When AlHfN4Ti2 (P2/m) is calculated with optPBE-vdW, the theoretical bandgap energy is 0.00 eV.

We ran DFT (r2SCAN) on CuGe2SSe2 (P3m1) and found that its N(E) within ~0.4 eV of E_F is 0.323 states/eV per atom.